With WC+SOC, we obtain for delta-WN (P-6m2) (on the lattice of WC) a D(E) averaged from about 0.2 eV below to about 0.2 eV above E$_{F}$ of 0.529 states/eV per atom and an average v$_{F}$ of 6.514 10⁵ m/s.

With PBEsol, we obtain for tetragonal MnAg$_{2}$GeTe$_{4}$ (#121) (remark: not the ground state) a D(E) averaged from about 0.2 eV below to about 0.2 eV above E$_{F}$ of 0.368 states/eV per atom, a spin polarization near the Fermi level of 25.72 % and a largest single-site spin moment (m$_{max}$) of 3.950 Bohr magnetons.

With rev-vdW-DF2, we obtain for hexagonal ReMoS$_{4}$ (#187) a D(E) averaged from about 0.2 eV below to about 0.2 eV above E$_{F}$ of 0.628 states/eV per atom.

Calculations on L10 NiCo (#123) with PBEsol yield a D(E) averaged from about 0.2 eV below to about 0.2 eV above E$_{F}$ of 1.118 states/eV per atom, an average v$_{F}$ of 3.314 10⁵ m/s, a spin polarization near the Fermi level of -73.02 %, a largest single-site spin moment (m$_{max}$) of 1.671 Bohr magnetons and a total energy with respect to the P2/m structure of 2.64 meV per atom. When NiCo (Fm-3m) is measured, the ordered moment is 1.8 μB (for Co, neutron diffraction).

Calculations on tetragonal Mn$_{2}$RbAsSe (#119) with SCAN (remark: not the ground state) yield a D(E) averaged from about 0.2 eV below to about 0.2 eV above E$_{F}$ of 0.509 states/eV per atom, a spin polarization near the Fermi level of -41.71 % and a largest single-site spin moment (m$_{max}$) of 4.227 Bohr magnetons.

With LDA, we obtain for trigonal HfReTe$_{4}$ (#156) a D(E) averaged from about 0.2 eV below to about 0.2 eV above E$_{F}$ of 0.727 states/eV per atom, a spin polarization near the Fermi level of 27.96 % and a largest single-site spin moment (m$_{max}$) of 0.645 Bohr magnetons.

Calculations on orthorhombic ZrHfCo$_{4}$Si$_{4}$ (#65) (+3% uniaxial strain along [010], other dimensions held) with AM05 yield a D(E) averaged from about 0.2 eV below to about 0.2 eV above E$_{F}$ of 0.519 states/eV per atom.

With PBE, we obtain for orthorhombic Ru$_{2}$SrBaO$_{6}$ (#44) a D(E) averaged from about 0.2 eV below to about 0.2 eV above E$_{F}$ of 0.405 states/eV per atom, a spin polarization near the Fermi level of -38.71 % and a largest single-site spin moment (m$_{max}$) of 1.025 Bohr magnetons.